With DD-PBE0 on HSE06 geometries, we obtain for Cd on Ga's site next to Mn on Ga's site in wurtzite GaN [P63mc] (charge -1, spin 2, about Cs symmetry, nucleus: Ga with 4 N at 1.91 to 1.95 Å, 3.21 Å from the atom with the most spin, mean of 2 alike) (remark: the isotropic part lacks core polarization) a ⁶⁹Ga isotropic hyperfine coupling of 11.2 MHz and an anisotropic part (A∥ − a_iso)/2 of the ⁶⁹Ga hyperfine interaction of 0.76 MHz.
Calculations on a Be-on-Ga substitution complexed with an In-on-Ga substitution in monoclinic Ga2O3 (charge 0, spin 1/2, on the Ga site with 4 O at a mean 1.84 Å and the Ga site with 6 O at a mean 2.00 Å, about C1 symmetry, nucleus: Ga with 4 O at 1.83 to 1.87 Å, 3.15 Å from the atom with the most spin) with HSE06 (remark: the isotropic part lacks core polarization) yield a ⁶⁹Ga isotropic hyperfine coupling of -7.20 MHz and an anisotropic part (A∥ − a_iso)/2 of the ⁶⁹Ga hyperfine interaction of 0.50 MHz.